IrCl(CO)3_ads + Al_ads → Ir(CO)3_ads + AlCl_ads on (Al,Ir)-terminated IrAl(110)
functional: rev-vdW-DF2
remark: this method puts whole depositions too far uphill
reaction energy (each species adsorbed separately): -1.62 eV

niobium disilicide (NbSi2) (P6222), 1/3[2-1-10](01-10) slip, interlayer distance across the slip plane: 0.66 Å
functional: DFT-r2SCAN
remark: not checked against measurements
unstable stacking fault energy (relaxed only along the normal): 2774 mJ/m²
fraction of the slip at the energy's maximum (relaxed only along the normal): 0.28
greatest restoring stress (relaxed only along the normal): 36.06 GPa

amorphous ternary oxide containing indium and zinc in a mole ratio of 1 to 3, O atom (bonded to 1 In and 3 Zn; 3.00 Å from the defect) at an O vacancy holding one H (charge +1; as H on metal; the missing O was bonded to 1 In and 3 Zn; nearest metals Zn at 2.0 Å, Zn at 2.0 Å, In at 2.4 Å, Zn at 2.4 Å and Zn at 3.2 Å)
functional: LAK on r2SCAN geometries
remark: such values missed their lab check; a learned potential made the glass
quadrupole coupling C_Q of ¹⁷O: -1.01 MHz

clean Si(001)-2×1 with its top two layers of Ge, reaction GeH4(g) → GeH3* + H* (dissociative adsorption) at the two atoms of one dimer (bare Ge and bare Ge), surface supercell of 2.36 nm²
functional: rev-vdW-DF2//r2SCAN+rVV10
remark: r2SCAN+rVV10 missed its lab check on barriers
activation barrier (from the adsorbed state): 0.76 eV
transition-state energy (relative to the separated reactants): 0.46 eV
reverse barrier: 1.77 eV
overall barrier (largest rise from any state to a later one): 0.76 eV

low-density amorphous structure of InGaZnO4 at 5.24 grams per cubic centimetre, Ga atom (bonded to 4 O at 1.84 to 1.86 Å), defect-free quenched configuration #4
functional: DFT-r2SCAN
remark: such values missed their lab check; a learned potential made the glass
quadrupole coupling C_Q of ⁷¹Ga: 8.2 MHz
field-gradient asymmetry η: 0.38

HZO (HfZrO4) (Cmmm), Al_{Zr} center, atoms exchanged with reservoirs of the pure elements
functional: DFT-HSE06
remark: a hybrid suits this metal reservoir poorly; not checked against measurements
formation energy with Fermi level in mid gap: 3.14 eV
most stable charge with Fermi level in mid gap: -1 e
formation energy with Fermi level at valence band top (charge +3): 3.30 eV
formation energy with Fermi level at valence band top (charge +2): 3.72 eV
formation energy with Fermi level at valence band top (charge +1): 4.34 eV
formation energy with Fermi level at valence band top (charge -1): 5.80 eV

β-silicon nitride (P63/m), As_{Si} center, net magnetization 1 μB (q = 0), 0 μB (q = -1), metastable geometry for q = -1
functional: HISS
remark: one charge is never the lowest (negative U)
mass-weighted displacement ΔQ between the charge states (0/-1): 3.40 amu^½ Å
largest displacement of an atom between the charge states (0/-1): 0.65 Å

amorphous 1:1:2 indium-gallium-zinc oxide, O atom (bonded to 2 In and 2 Zn at 2.00 to 2.40 Å), defect-free quenched configuration #2
functional: r2SCAN with semicore states
remark: such values missed their lab check; a learned potential made the glass
quadrupole coupling C_Q of ¹⁷O: -2.19 MHz

N_O at the 180° domain wall on (010) in polar orthorhombic ZrO2 (space group Pca2_1), tetragonal mode in antiphase across the wall, in-register polar layers (Pbca-like), -1 charge state, defect position (0.25, 0.75, 0.25) in nonpolar parent cell units, O site of coordination number 3, one defect every 54 Å² of wall, wall motion via oxygen crossing the cation layer
functional: r2SCAN+rVV10
remark: not checked against measurements; uncorrected for its images' field, which can attract the wall
barrier for the wall to step through the defect (easier direction): 0.616 eV
barrier for the wall to step through the defect (harder direction): 0.662 eV
highest overall climb for the wall to pass the defect (easier direction): 0.707 eV
highest overall climb for the wall to pass the defect (harder direction): 0.719 eV

amorphous 1:3:2 indium-gallium-zinc oxide, In atom (bonded to 5 O and 1 H; to 5 O without the defect; 1.79 Å from the defect) at an O vacancy holding two H (charge 0; as two H on metals; the missing O was bonded to 2 In, 1 Ga and 1 Zn; nearest metals In at 1.6 Å, Ga at 1.8 Å, Zn at 2.7 Å, In at 3.3 Å and Ga at 3.8 Å)
functional: DFT-r2SCAN
remark: such values missed their lab check, which had only other elements; a learned potential made the glass; the structure isn't a minimum in HSE06; includes a lasting rearrangement of the glass
quadrupole coupling C_Q of ¹¹⁵In: 206 MHz
field-gradient asymmetry η: 0.44

dangling bond on a Ga atom back-bonded to two As and one O, near the interface between Al2O3 and GaAs(001) terminated by Ga, 0.5 Å from interface 2 on the GaAs side, bottom cation-terminated GaAs(001) surface in contact with Al2O3
functional: DFT-HSE06
remark: one site in one model; this method failed its lab check on Si and SiC
transition level above valence band of GaAs (+1/0): 0.86 eV
transition level above valence band of GaAs (0/-1): 1.05 eV

the aqueous cleavage of the Ge-S bond of Ge(OH)3-SGeH3 (a cluster model of sulfur-passivated germanium) by F⁻, 3 further explicit waters, etchant at 1 mol/L, associative path
functional: r2SCAN-D4/SMD//B3LYP-D4
remark: this method missed its lab check
Gibbs energy of the reactant complex relative to the separated reactants (25 °C): 9.2 kJ/mol
Gibbs energy of the first transition state relative to the separated reactants (Ge-F forms, 25 °C): 29.8 kJ/mol
Gibbs energy of the intermediate relative to the separated reactants (adduct, 25 °C): 10.4 kJ/mol
Gibbs energy of the second transition state relative to the separated reactants (Ge-S breaks, 25 °C): 37.7 kJ/mol
Gibbs energy of the product complex relative to the separated reactants (25 °C): 26.9 kJ/mol

the sublimation Cu2(iPr-amd)2(s) → Cu2(iPr-amd)2(g), molecular crystal, space group C2/c, 4 formula units per primitive cell
functional: r2SCAN-D4//rev-vdW-DF2
remark: the same calculation in rev-vdW-DF2 missed its lab check on differences between like compounds
static sublimation energy (no vibrations): 134.0 kJ/mol
sublimation enthalpy at 298 K: 130.3 kJ/mol
D4 dispersion part of the static sublimation energy: 87.1 kJ/mol

aqueous 1:1 reaction of [Ru(H2O)6]³⁺ with the SO4²⁻ anion yielding [Ru(SO4)(H2O)5]⁺ plus H2O, ligand, in any protonation state: sulfate
functional: ωB97M-V/SMD//B3LYP-D4 with no outer waters
remark: this method missed its lab check; the method's mean absolute error on like measurements is 8.1 log units
log10 of the binding constant at 25 °C: 20.3
standard Gibbs energy of reaction at 25 °C: -116.0 kJ/mol

reaction Ni(tmeda)Cl2* + SiH3* → Ni(tmeda)Cl* + SiH3Cl* on Ni/Si-terminated NiSi(111), tmeda: tetramethylethylenediamine
functional: harmonic transition-state theory on optB88-vdW//rev-vdW-DF2
remark: the same calculation in rev-vdW-DF2 missed its lab check on barriers; no saddle, as the path falls straight to the products; further bonds break past the saddle
log10 of the forward rate constant in s⁻¹ (200 °C, per site at unit coverages): 2.1
log10 of the forward rate constant in s⁻¹ (300 °C, per site at unit coverages): 3.7
log10 of the forward rate constant in s⁻¹ (400 °C, per site at unit coverages): 4.8
log10 of the backward rate constant in s⁻¹ (300 °C, per site at unit coverages): -1.3

bare Pd(110) surface, recoil ejection of Pd from the surface, 5.061 eV of kinetic energy imparted along the outward normal to the outermost Pd, bound to the surface by 7 Pd–Pd bonds, 0.86 nm² supercell at 0 K, one MD run
functional: r2SCAN molecular dynamics
magnetic moment within the Pd's atomic spheres (at 17.2 fs): 0.35 μB
magnetic moment within the Pd's atomic spheres (at 36.91 fs): 0.27 μB
magnetic moment within the Pd's atomic spheres (at 59.46 fs): 0.24 μB
magnetic moment within the Pd's atomic spheres (at 81.36 fs): 0.22 μB
magnetic moment within the Pd's atomic spheres (at 113 fs): 0.20 μB
magnetic moment within the Pd's atomic spheres (at 148.98 fs): 0.16 μB

NbCl5 adsorbed on Si(100)-(2×1), with one H on each dimer atom, coverage 0.85 per nm², intact
functional: r2SCAN+rVV10
shortest bond from adsorbate Nb to surface H: 2.03 Å
largest change in Nb-Cl bond length on adsorption: 0.060 Å

wurtzite Al0.75Sc0.25N with Mg on 4.17% of the cation sites and O on 4.17% of the anion sites, stress-free, one quasi-random Al34Sc12Mg2N46O2 cell
functional: r2SCAN+rVV10
mean Bader charge of Al: 2.50 e
mean Bader charge of Sc: 1.89 e
mean Bader charge of Mg: 1.70 e
mean Bader charge of N: -2.34 e
mean Bader charge of O: -1.64 e

2,2,6,6-tetramethyl-3,5-heptanedione (enol) adsorbed on bare Cu2O(111), coverage 0.81 per nm², reacted: split into C11H19O2 (on Cu) and H (on O), 1 O-H bond opened
functional: HSE06-D3//r2SCAN+rVV10
remark: other products may be lower
reactive adsorption energy from the gas (negative if exothermic): -2.15 eV

amorphous SiO2 bearing 4.1 OH groups per square nanometer, reacted CO2 (inserted into a surface Si-O bond), adsorbed at a surface density of 0.69 × 10¹⁴ per cm²
functional: r2SCAN on r2SCAN+rVV10 geometries
remark: one small patch, and a learned potential made the glass; the surface is metastable, as it has a lower form; other products may be lower
shift of the vacuum level by the adsorbate (relative to the adsorbate-free surface): 0.14 eV

gas-phase reaction Al(CH3CH(CH2)CH3)2Cp → Al(CH3CH(CH2)CH3)(CH3)Cp + CH3CHCH2
functional: rev-vdW-DF2//PBE0-D3(BJ)
remark: the same calculation in ωB97M-V missed its lab check on main-group barriers; a bond opens before this saddle, over an unknown barrier
activation enthalpy at 298 K (one step): 152.4 kJ/mol

hydrogen-covered silicon (001)-2×1 surface with a single subsurface carbon atom immediately under the reacting site, reaction GeH4(g) + H* → GeH3* + H2(g) (exchange with a surface group; the molecule's Ge atom gives one of its own H atoms to the leaving group, and takes the surface's) at a surface Si atom, surface supercell of 2.36 nm²
functional: transition-state theory on rev-vdW-DF2//r2SCAN+rVV10
remark: not checked against measurements
log10 of the rate of crossing the barrier in s⁻¹ (from the gas at 1 Torr, per free site, 400 °C): -8.1
log10 of the rate of crossing the barrier in s⁻¹ (from the gas at 1 Torr, per free site, 600 °C): -5.0
log10 of the rate of crossing the barrier in s⁻¹ (from the gas at 1 Torr, per free site, 800 °C): -3.0
log10 of the rate of crossing the barrier in s⁻¹ (from the gas at 1 Torr, per free site, 1000 °C): -1.6

dissociation of adsorbed CH2NH into CHNH* and H* on Si-terminated CoSi2(111)
functional: harmonic transition-state theory on optB88-vdW//rev-vdW-DF2
remark: the same calculation in rev-vdW-DF2 missed its lab check on barriers
log10 of the forward rate constant in s⁻¹ (200 °C): 3.7
log10 of the forward rate constant in s⁻¹ (300 °C): 5.4
log10 of the forward rate constant in s⁻¹ (400 °C): 6.6
log10 of the backward rate constant in s⁻¹ (300 °C, per site at unit coverages): 6.1
log10 of the reaction probability per collision from the gas (300 °C): -0.1

gaseous MoBr⁻, septet, anion of: molybdenum monobromide
functional: r2SCAN-D4//ωB97X-D3(BJ)
remark: the quintet is spin-contaminated, so the true gap may differ much
electronic energy of the quintet relative to the septet: 0.54 eV